Computed values

Ca2SbH (space group P4/nmm)
functional: DFT-HSE06
E_form: -0.97 eV/atom

AlW2ZrC2 (space group P63/mmc)
functional: DFT-r2SCAN
E_form: -0.40 eV/atom

In3VO6 (space group R3), spins ferromagnetic
functional: DFT (LDA)
total magnetic moment per atom: 0.19 μ_B/atom

Ni3RuY4 (space group I4/mmm), +1.5% biaxial strain in the (001) plane
functional: DFT-PBEsol
cell volume per atom: 19.0 Å^3/atom

MnWCaP2 (space group I-4m2), +2% uniaxial strain along [100]
functional: DFT-PBEsol
computed band gap Eg: 0.00 eV

C4H14Cl2CoN2O6 (space group P21/c)
functional: WC
total magnetic moment per atom: 0.10 μ_B/atom

NiIrMnTi (space group P42/mmc)
functional: DFT-PBEsol
remark: doubtful: it relaxed to a cell whose proportions differ from the given one's by over 8%
softest optical mode frequency at q = 0 (negative if unstable): 112.1 cm^-1

AlAsSiS (space group P3m1), -0.5% biaxial strain in the (0001) plane
functional: PET-OMAD-S+D3(BJ) (machine-learned potential)
remark: doubtful: it relaxed to a cell whose proportions differ from the given one's by over 8%
ΔE vs. the undeformed cell: 0.412 meV atom⁻¹
average in-plane stress (tensile positive): -0.651 GPa

GaSe (space group I4/mmm)
functional: PBEsol+D3(BJ)
average DOS within approximately ±0.2 eV of the Fermi level: 0.221 states/eV per atom
mean Fermi velocity ⟨vF⟩: 4.897 10⁵ m/s

La3MgN (space group Pmmm)
functional: DFT-r2SCAN
average DOS within approximately ±0.2 eV of the Fermi level: 0.971 states/eV per atom
Voigt–Reuss–Hill shear modulus: 24.00 GPa
modulus of elasticity (Hill average): 60.70 GPa
νH: 0.265
longitudinal wave velocity of the polycrystalline aggregate: 3.737 km s⁻¹
S-wave velocity of the polycrystalline material: 2.114 km s⁻¹

Al2Ir2FeMnNb2 (space group P-4m2)
functional: DFT-r2SCAN
longitudinal wave velocity of the polycrystalline aggregate: 5.886 km s⁻¹
S-wave velocity of the polycrystalline material: 3.178 km s⁻¹
Debye temperature ΘD from the average sound velocity: 436.2 K

Ga3Ni (space group P42/mnm)
functional: DFT-PBEsol
E_form: -0.22 eV/atom

Hf3PdCoNiAl3 (space group P-6)
functional: PET-OMat-S (machine-learned potential)
softest optical mode frequency at q = 0 (negative if unstable): 93.15 cm^-1

TiAg3NaTe4 (space group P-43m)
functional: SevenNet-l3i5 (machine-learned potential)
remark: without LO-TO splitting
ω_max(Γ): 243 cm^-1

AlCoAg14 (space group Cmmm)
functional: DFT (LDA)
computed band gap Eg: 0.00 eV

Hf9Fe6CoIn14 (space group Fm-3m)
functional: DFT-PBE
cell volume per atom: 19.6 Å^3/atom

VPd6Au2 (space group C2/m), +4.5% shear strain between [001] and [010]
functional: DFT-HSE06
average DOS within approximately ±0.2 eV of the Fermi level: 0.373 states/eV per atom
electron spin polarization in an energy window around EF: 20.94 %
largest atomic spin magnetic moment: 2.046 μB

TiNi3 (space group Fm-3m)
functional: DFT-PBEsol
remark: doubtful: the cell is unstable against strain in DFT
elastic constant C11: 121.0 GPa
elastic constant C12: 245.9 GPa
elastic constant C44: 124.8 GPa

IrOs3Ta12 (space group I4/mmm)
functional: DFT-r2SCAN
cell volume per atom: 17.0 Å^3/atom

CrMgRbCl6 (space group P312)
functional: SCAN
largest atomic spin magnetic moment: 2.725 μB

Pd2Co2GeSi (space group P4mm)
functional: DFT-HSE06
remark: doubtful
E_form: -0.26 eV/atom

Pd9FeTi2 (space group P4/mmm)
functional: MS-PBEl
computed band gap Eg: 0.00 eV

Ba4PTe2Br (space group I4/mmm)
functional: DFT-r2SCAN
E_form: -1.97 eV/atom

Ga2Pt2ScMg (space group P-3m1)
functional: DFT-PBEsol
cell volume per atom: 16.4 Å^3/atom